Simulation summary

MS-PBEl run on tetragonal RhTi₂ (I4/mmm, No. 139), -3% uniaxial strain along [001] finished: average volume per atom = 15.1 Å³ per atom
rev-vdW-DF2 run on monoclinic Bi₄S₃Te₃ (Cm, No. 8), +1.5% biaxial strain in the (0001) plane (remark: doubtful: it relaxed to a cell whose proportions differ from the given one's by over 8%) finished: directionally averaged hole effective mass (harmonic mean) = 0.390 m_e, strain energy per atom = 3.189 meV/atom, average in-plane normal stress (+ tensile, − compressive) = 1.120 GPa
PET-OMat-S (machine-learned potential) run on wurtzite HgS finished: single-crystal elastic constant C44 = 14.01 GPa, Poisson's ratio (Hill) = 0.356, longitudinal sound velocity v_l (polycrystalline) = 3.163 km/s, aggregate shear-wave velocity V_S = 1.496 km/s, θ_D from elastic constants = 167.0 K; vs experiment: HgS (cinnabar, P3121): longitudinal speed of sound 2.4 km/s, transverse speed of sound 1.27 km/s; HgS (phase not stated): Debye temperature 152 K (calorimetric, extrapolated to 0 K)
HSE06 run on Cr2TaNbC4 (Imma), Imma order with 46% unlike pairs finished: calculated band gap E_g = 0.00 eV
HSE06 run on cubic NiCsF₃ (Pm-3m, No. 221) (remark: not the ground state) finished: calculated band gap E_g = 5.29 eV
LDA run on monoclinic NbInO₄ (C2/c, No. 15) finished: calculated band gap E_g = 2.21 eV
HSE06 run on trigonal InScSe₂O₈ (P-3m1, No. 164) finished: calculated band gap E_g = 3.99 eV
PBEsol run on orthorhombic GaZnNO (Pca2₁, No. 29), +3% uniaxial strain along [100], other dimensions held finished: directionally averaged hole effective mass (harmonic mean) = 0.390 m_e, strain energy per atom = 8.285 meV/atom, uniaxial stress (tension positive) = 7.774 GPa